First-principles data

Ni₃ZnSi₂ (P1, #1) by DFT-r2SCAN -> density of states at the Fermi energy 0.32 per eV per atom
HfTiMn (Imma, #74) by DFT-r2SCAN -> density of states at the Fermi energy 1.00 per eV per atom
La₃Sn₄ (Cmcm, #63) by DFT-r2SCAN -> density of states at the Fermi energy 0.40 per eV per atom
HfCu (P4mm) by DFT-r2SCAN -> density of states at the Fermi energy 0.58 per eV per atom
SrCaGa₂Si₂ (P6₃/mmc, #194) by DFT-r2SCAN -> density of states at the Fermi energy 0.41 per eV per atom
VCoNi₆ (Amm2, #38) by DFT-r2SCAN -> density of states at the Fermi energy 0.88 per eV per atom
Ag₆SeF₁₂ (R3̄, #148) by DFT-r2SCAN -> density of states at the Fermi energy 0.42 per eV per atom
Y₂WC₂ (P4₂/mnm, #136) by DFT-r2SCAN -> density of states at the Fermi energy 0.38 per eV per atom
HfNi₁₂Ga₃ (P4/mmm, #123) by DFT-r2SCAN -> density of states at the Fermi energy 0.56 per eV per atom
SrRh₂SiP (I4mm, #107) by DFT-r2SCAN -> density of states at the Fermi energy 0.49 per eV per atom
NiRh₅Al₄ (P4/mmm, #123) by DFT-r2SCAN -> density of states at the Fermi energy 0.31 per eV per atom
BaInAl (C2/m, #12) by DFT-r2SCAN -> density of states at the Fermi energy 0.13 per eV per atom
Ba₅P₉ (Fdd2, #43) by r2SCAN+rVV10 -> density of states at the Fermi energy 0.20 per eV per atom
Y₄SiBr₆ (Pbam, #55) by r2SCAN+rVV10 -> density of states at the Fermi energy 0.31 per eV per atom
SrCdInGa₂ (I4̄m2, #119) by DFT-r2SCAN -> density of states at the Fermi energy 0.23 per eV per atom
Au₇Al₂Sn₂ (P1̄, #2) by DFT-r2SCAN -> density of states at the Fermi energy 0.32 per eV per atom